an O vacancy near the interface of SiO2 on Si3N4 (model 2), 0.6 Å into the amorphous SiO2 from interface 1, at a site bonded to 2 Si by r2SCAN (remark: one site in one model; one charge is only metastable; the same calculation in HSE06 missed its lab check) => transition level above valence band of amorphous Si3N4 (-1/-2) 4.05 eV
hydrogen interstitial near the heterointerface of an amorphous Al2O3 film on amorphous Si3N4, 1.1 Å from interface 2 in a-Si3N4, bonded to 1 O for q = +1 and to 1 Al + 1 Si for q = -1 by r2SCAN (remark: one site in one model; a metastable level in HSE06; its depth differs with its charge; the same calculation in HSE06 missed its lab check) => transition level above valence band of amorphous Si3N4 (+1/0) 1.56 eV
V_Ga near the interface of Si3N4 on the polar faces of Al0.25Ga0.75N, Al0.25Ga0.75N side of interface 1 (metal face (0001), against Si3N4), 5.8 Å deep, coordinated by 4 N by HSE06 (remark: one site in one model; a metastable level; the defect moves or rebonds away from this site; this method missed its lab check) => transition level above valence band of amorphous Si3N4 (+2/+1) 0.18 eV, transition level below conduction band of amorphous Si3N4 (+2/+1) 4.26 eV, transition level above valence band of Al0.25Ga0.75N (+1/0) 1.00 eV, transition level below conduction band of Al0.25Ga0.75N (+1/0) 2.72 eV, transition level above valence band of amorphous Si3N4 (+1/0) 0.17 eV, transition level below conduction band of amorphous Si3N4 (+1/0) 4.27 eV